Crystal & Symmetry & System & Method & Theoretical E$_{g}$^dir [eV] \\
\hline
CsAgBr$_{2}$(001) surface & P4/nmm, No. 129 & 10.1 Å slab & r2SCAN meta-GGA & 2.980 \\
AgHg$_{2}$AlS$_{4}$ & I$\bar{4}$2m, No. 121 & - & HISS & 2.039 \\
InAl$_{3}$As$_{3}$Sb(11$\bar{2}$0) surface & P3m1, No. 156 & 8.3 Å slab & HSE06 hybrid DFT & 2.038 \\
Bi$_{2}$Sb$_{2}$S$_{3}$Te$_{3}$ & P2/m, No. 10 & 2D form, 3L & HSE06+D3 & 0.525 \\
Ge$_{2}$Si$_{5}$C(010) surface & Cm, No. 8 & 3.7 Å slab & HSEsol & 0.879 \\
CaAl2Se4 & I422 & (100) surface, 14.9 Å film & HISS & 4.134 \\
Hf$_{3}$Ti$_{2}$Se$_{10}$ & C2/m, No. 12 & - & HISS & 1.041 \\
Cd2SeTe & P4/nmm & (100) surface, 8.3 Å film & HSE06 hybrid DFT & 1.711 \\